Simulation summary

Compound, Space group, Theory, Computed E_gap [eV], experiment
orthorhombic PdPtAu4, Amm2, HSE06 hybrid DFT, 0.00, -
Nb2Mn3Rh, P63/mmc, r2SCAN meta-GGA, 0.00, -
rhombohedral BaSr7MnFe7O24, R3m, HSE06 hybrid DFT, 0.00, -
(BIBr2)(BI3), Pm, r2SCAN+rVV10, 2.85, -
orthorhombic NbVAu, Fmm2, r2SCAN meta-GGA, 0.00, -
monoclinic indium monoselenide, C2/m, HSE06 hybrid DFT, 1.58, "InSe (phase not stated): band gap = 1.23 eV (single crystal, 298 K, indirect)"
triclinic KHg2VBr8, P-1, HSE06 hybrid DFT, 2.49, -
CrRh4, I4/m, r2SCAN meta-GGA, 0.00, -